Calculated properties

CaPdCu (121) (Imma, no. 74) | r2SCAN | E_vac − EF: 3.3 eV
Ca2RuZn3 (R-3m, no. 166) | r2SCAN | mean atomic volume: 19 Å3/atom
NaSbBr4 (P2/c) | HSE06 | calculated minimum direct band gap: 3.30 eV | calculated electronic band gap Eg with SOC included: 3.01 eV
BiGeTe3 (0001) (R-3, no. 148), slab: large | the study of adsorption in HSE06+D4 (starting from r2SCAN+rVV10's structures) | HSE06-D4 adsorption energy of CO: -0.11 eV
Y2Si2O7 (P21/m), interstitial Au | the study of a defect (r2SCAN, against HSE06's band edges) | defect formation energy at mid-gap under the most favorable growth conditions: 3.47 eV | midgap interstitial formation energy E_form relative to the elemental phase: 3.47 eV
Ag2HgSnSeS3 (Pc, no. 7) | HSE06 | calculated minimum direct band gap: 1.07 eV | calculated electronic band gap Eg with SOC included: 1.05 eV | mass density: 5.71 g/cm3 | formation energy ΔEcp relative to the most competing phases: 4 meV per atom
Rb2NaCeF6 (Fm-3m, no. 225) | HSEsol | formation energy from the elements: -3.4 eV/atom
YSb15Br48 (110) (Cm, no. 8) | r2SCAN+rVV10 | surface formation energy: 0.2 J m-2
CaPdSn (Pnma), (201) surface | r2SCAN | surface formation energy: 1.0 J m-2
MgPt2Al (110) (Fm-3m, no. 225) | r2SCAN | E_vac − EF: 4.5 eV
Mn4Pt10ZnGe (P2/m) | r2SCAN | shear modulus G: 73 GPa | elastic modulus: 196 GPa
In2S5 (510) (C2/m, no. 12) | r2SCAN+rVV10 (remark: perhaps lowered by a distortion) | surface formation energy: 0.3 J m-2
Pb2Ti3O8 (C2/m), interstitial Cl | r2SCAN+rVV10, against HSE06's band edges | donor ionization energy: 2.02 eV | acceptor ionization energy: 0.79 eV | deepest defect energy level (above the VBM or below the CBM, whichever is closer): 0.79 eV
Hf5Al3N (11-20) (P6_3/mcm, no. 193) | r2SCAN | surface formation energy: 2.1 J m-2
CuCd2AlTe4 (I-42m, no. 121) | HSE06 | calculated band gap: 1.8 eV
Ca3MgZr4(AsO4)8 (I-42m) | B3LYP | mass density: 4.52 g/cm3 | formation energy ΔEcp relative to the most competing phases: 44 meV per atom
Cs2LiRuI6 (P-3m1, no. 164) | r2SCAN+rVV10 | shear modulus G: 6 GPa | elastic modulus: 16 GPa
Ba2TiSi2O8 (P4bm) | an estimate of Ce³⁺'s light (r2SCAN+U ΔSCF and a learned potential's force constants) | estimated Ce³⁺ Stokes shift: 0.40 eV | predicted full width at half maximum of each of the two Ce³⁺ emission sub-bands at room temperature: 262 meV
La6GaSi2 (110) (Immm, no. 71) | r2SCAN+rVV10 | surface formation energy: 1.0 J m-2
Sr2OTe (P4/nmm, no. 129) | HSE06 | calculated minimum direct band gap: 2.80 eV
Ni4FeS4 (101) (I-42m, no. 121) | r2SCAN | E_vac − EF: 5.3 eV
zirconium(IV) nitride (Cmcm, no. 63) | HSE06 | calculated minimum direct band gap: 0.94 eV | calculated electronic band gap Eg with SOC included: 0.70 eV; vs measured: Zr3N4 (cubic (c-Zr3N4), I-43d): band gap = 1.6 eV; Zr3N4 (cubic Th3P4 type, I-43d): band gap = 1.6 eV (direct; spectroscopy combined with theory, soft X-ray spectroscopy)
Sr2Cu2ZrS5 (C2/m, no. 12) | r2SCAN | shear modulus G: 34 GPa | elastic modulus: 87 GPa
Co5Al6 (P-3m1, no. 164) | r2SCAN | formation energy from the elements: -0.4 eV/atom
ZrIrZn (Cmcm, no. 63) | r2SCAN | mass density: 11.33 g/cm3 | formation energy ΔEcp relative to the most competing phases: -118 meV per atom | atomization energy per atom: 5.57 eV/atom | D(EF): 0.37 per eV per atom
Y2InN (10-10) (P6_3/mmc, no. 194) | r2SCAN | surface formation energy: 1.0 J m-2
Mg16Sn15GeO48 (R3, no. 146) | r2SCANh | calculated band gap: 4.5 eV
Ba3ScBi3 (Cmce, no. 64), iron-on-scandium substitution (FeSc) | the study of a defect (r2SCAN+rVV10, against HSE06's band edges) | defect formation energy at mid-gap under the most favorable growth conditions: 1.41 eV
HfRh6SiP3 (P-6, no. 174) | r2SCAN | mass density: 9.82 g/cm3 | formation energy ΔEcp relative to the most competing phases: 53 meV per atom | atomization energy per atom: 5.81 eV/atom | D(EF): 0.30 per eV per atom
Y4MgO6 (Cmcm) | r2SCAN | mean atomic volume: 13 Å3/atom
HfCoGa5 (P4/mmm, no. 123) | r2SCAN | mean atomic volume: 16 Å3/atom
Fe2P-type Pt2Ge, compare: structure | PBEsol | PBEsol band gap: 0.00 eV